According to hybrid DFT (HSE06), Zn4HgS2Te3 [R3m, no. 160] (+1% equibiaxial strain in (0001), other strain components zero) has a calculated electronic band gap of 0.31 eV.

According to DFT (r2SCAN), Co2ZrHfB6 [C2/m, no. 12] has a N(E) within ~0.4 eV of E_F of 0.217 states/eV per atom.

At the hybrid DFT (HSE06) level, CsPdC2N2Br [I4/mmm] (at 8 GPa) shows a calculated electronic band gap of 1.77 eV.

At the rVV10 level, InTe2 [Cmcm, no. 63] shows a mean atomic volume of 32.1 Å³/atom.

At the DFT-PBEsol level, Rh2Co3 [I4/mmm] shows an E_f of 0.07 eV per atom.

At the DFT-PBEsol level, CdPt2Cr [P4/mmm, no. 123] ([110] axis strained uniaxially by -2.4%) shows a N(E) within ~0.4 eV of E_F of 0.685 states/eV per atom, a highest spin magnetic moment among all atomic sites of 1.992 μB, an elastic strain energy of 5.205 meV atom⁻¹ and a uniaxial stress σ (positive in tension) of -4.576 GPa.

According to DFT-PBEsol, Ag2MgTeSe4 [Cmmm, no. 65] has a N(E) within ~0.4 eV of E_F of 0.508 states/eV per atom and a configurational energy relative to the ordered Imma structure containing 46% unlike pairs of 103.3 meV atom⁻¹.

According to DFT (LDA), CuGaInO4 [R3m, no. 160] (remark: doubtful: it includes the strain energy of another functional's geometry) has an E_f of -1.57 eV per atom.

According to rVV10, Ge2Cu3ZnO6 [P4mm, no. 99] has a mean atomic volume of 13.9 Å³/atom.

At the DFT (LDA) level, Co2RuMgC [P4/mmm, no. 123] (remark: doubtful) shows an elastic constant C44 of 112.9 GPa, a polycrystalline Poisson's ratio ν (Hill average) of 0.258, an isotropic aggregate V_P of 7.440 km/s, an aggregate shear-wave velocity V_S of 4.251 km/s and a Debye temperature from elastic constants of 633.9 K.

At the DFT-PBEsol level, B6PAs3Sb2 [P3m1, no. 156] shows a bulk elastic modulus of 129 GPa.

At the r2SCAN+rVV10 level, VTiHf4 [Amm2, no. 38] shows a N(E) within ~0.2 eV of E_F of 1.115 states/eV per atom, a spin polarisation near the Fermi level of -13.29 % and a highest spin magnetic moment among all atomic sites of 2.102 μB.

At the SCAN level, CsRuO3 [R-3m] (remark: doubtful: it includes the strain energy of another functional's geometry) shows an E_f of -1.38 eV per atom.

At the DFT (r2SCAN) level, wolframite-type TaScO4 [P2/c, no. 13] (+2.4% uniaxial deformation along [010], cell otherwise fixed) (remark: doubtful) shows a direction-averaged hole mass m_h (harmonic mean) of 3.611 m_0.

According to DFT-PBEsol, Hg2Ba [C2/c, no. 15] (fixed BaZn2 cell) has a mean NN distance of 2.888 Å and a ⟨d_NN⟩ (Hg site, 4-fold coordination) of 2.773 Å.

According to MACE-MPA-0 (machine-learned potential), Cd2Au2La [I4/mmm, no. 139] has an E_f of -0.54 eV per atom.

At the LAK level, ordered Hf0.25Zr0.75O2 [C222, no. 21] (remark: doubtful: it includes the strain energy of another functional's geometry) shows an E_f of -3.84 eV per atom.

At the SevenNet-l3i5 (machine-learned potential) level, RuSrTeO6 [P312, no. 149] shows a frequency of the lowest Γ-point optical mode (negative values denote imaginary frequencies) of 113.4 cm^-1.

According to DFT (r2SCAN), Zr2B3 [Cmcm, no. 63] ([001] axis strained uniaxially by -1%) has a N(E) within ~0.2 eV of E_F of 0.356 states/eV per atom, an elastic strain energy of 1.736 meV atom⁻¹ and a uniaxial stress σ (positive in tension) of -4.901 GPa.

At the DD-RSH-CAM level, C6H4N2Se [P21/c, no. 14] (external pressure of 1.5 GPa) shows a calculated minimum direct energy gap of 5.501 eV.

At the DFT (LDA) level, PtCo2 [C2/m, no. 12] (spiral order, spins rotating in 90° steps) shows a net spin moment of 0.00 Bohr magnetons per atom.

At the DFT (r2SCAN) level, Cd2SeO [P-4m2] shows an elastic constant C33 of 68.06 GPa, an elastic constant C44 of 14.29 GPa, a polycrystalline Poisson's ratio ν (Hill average) of 0.398, an isotropic aggregate V_P of 3.862 km/s, an aggregate shear-wave velocity V_S of 1.593 km/s and a Debye temperature from elastic constants of 193.7 K.

According to DFT (r2SCAN), NbTi [Pmm2, no. 25] has a N(E) within ~0.2 eV of E_F of 1.714 states/eV per atom.

According to DFT (r2SCAN), Sc4Ca2BaO9 [R-3m, no. 166] has a direction-averaged hole mass m_h (harmonic mean) of 1.375 m_0.

According to PBEsol+DMFT, Fe3Pt4In [Pmmm] has a maximum dynamically screened moment of a d shell in the paramagnetic state of 2.641 μB and a highest instantaneous on-site magnetic moment of the d electrons of 2.832 μB.

At the DFT (r2SCAN) level, Ti2CaSrO6 [Pmn21, no. 31] shows an E_f of -3.48 eV per atom.

According to DFT (r2SCAN), Cu3Zn4 [I4/mmm, no. 139] ([110] axis strained uniaxially by -3%) (remark: doubtful) has an elastic strain energy of 3.897 meV atom⁻¹.

At the hybrid DFT (HSE06) level, MgCaRb2Sb2 [P-4m2, no. 115] ([001] axis strained uniaxially by +1%) shows a lattice constant a of 5.106 Å, a c of 8.683 Å, a density of 3.512 g/cm3, a mean NN distance of 3.335 Å, a minimum first-shell distance around Mg of 3.066 Å and a maximum distance from Mg to its first-shell neighbors of 3.066 Å.

At the DFT (r2SCAN) level, Hg8S6TeSe [Pm, no. 6] (remark: doubtful: two programs disagree under PBEsol) shows an E_f of -0.19 eV per atom.

According to DFT-PBEsol, Ta2NaRbO6 [Amm2, no. 38] has an E_f of -2.70 eV per atom.

According to DFT (r2SCAN), Sn2NiCu2Ag3 [R3m, no. 160] (external pressure of 8 GPa) has a lattice constant a of 4.404 Å, a c of 21.85 Å, a density of 10.14 g/cm3, a mean NN distance of 2.601 Å, a minimum first-shell distance around Cu of 2.541 Å and a maximum distance from Cu to its first-shell neighbors of 3.192 Å.

At the DFT (LDA) level, Hg2SnGeSb3P [P1] (on the lattice of Hg2SnGeAs3P) shows a N(E) within ~0.2 eV of E_F of 0.021 states/eV per atom.